Q: What does GGA-PBEsol give for a neutral vacancy on the Ir sublattice in Cs$_2$IrOCl$_5$ [Cmcm] (simulation box of 36 atoms)?
A: The total magnetization of the cell is 5 μB and the largest on-site spin moment is 0.752 μB.

Task: estimate the rVV10 result for a neutral Br vacancy (1-fold site) in TeBr4 [C2/c] (30-atom cell) (remark: doubtful: it relaxed to a cell whose proportions differ from the given one's by over 8%).
Answer: total magnetization of the cell 1 μB and largest on-site spin moment 0.331 μB

Q: What does r²SCAN give for a neutral vacancy on the Pd sublattice in Sc$_5$Pd$_4$Ge$_6$ [C2/m] (simulation box of 30 atoms)?
A: The average outward displacement of the defect's nearest neighbors is -0.038 Å and the maximum change in position of a host atom is 0.151 Å.

Q: What does GGA-PBEsol give for a neutral vacancy on the Ga sublattice (site 2 of 6) in InGa$_6$AlN$_8$ [P3m1] (48-atom host supercell, chemical potentials taken from the elemental phases)?
A: The formation enthalpy is 7.19 eV.

Task: estimate the HISS result for a (100) slab of Mn$_3$Ga$_2$Al$_2$ [C2/m] (12.1-Å-thick slab).
Answer: calculated band gap 0.00 eV

Task: estimate the PET-OMAD-S (machine-learned potential) result for ZrTi$_6$SnSi$_3$ [R3m].
Answer: B$_0$ 127 GPa

Q: What does r²SCAN give for a Ba atom occupying a Sr lattice site (18-fold site) in Sr$_3$Ag$_9$In$_2$ [C2/m] (1 out of 6)?
A: The unit cell dimension a is 15.09 Å, the cell parameter along the b axis is 9.649 Å, the unit-cell edge length c is 4.789 Å, the mean dopant-site bond length (CN = 18) is 3.712 Å and the relative change in mean atomic volume is 0.832 %.

Q: What does r²SCAN give for Ba substituting for Mg (6-fold site) in Mg3Nb6O11 [P-3m1] (1 in 6)?
A: The unit cell dimension a is 6.044 Å, the unit-cell edge length c is 7.847 Å, the mean dopant-site bond length (CN = 6) is 2.500 Å and the relative change in mean atomic volume is 4.917 %.

Task: estimate the GGA-PBEsol result for Sc$_2$GaAlAs$_4$ [Amm2].
Answer: ΔH$_f$ -0.51 eV/atom

Task: estimate the HSE result for a (101) slab of Zr$_5$Ru$_4$Ni [P4/mmm] (9.5-Å-thick slab).
Answer: electron work function 3.57 eV

Q: What does PET-OMat-S (machine-learned potential) give for Co$_4$PdNi [P-6m2]?
A: The isotropic shear modulus μ (Hill approximation) is 87.04 GPa, the E$_{VRH}$ is 224.4 GPa, the elastic constant C$_{11}$ is 309.6 GPa, the elastic constant C$_{12}$ is 128.6 GPa, the elastic constant C$_{13}$ is 97.23 GPa and the elastic constant C$_{33}$ is 331.5 GPa.

Task: estimate the r²SCAN result for a (100) slab of Ag$_3$Cu [P4/nmm] (4.3-Å-thick slab).
Answer: calculated band gap 0.00 eV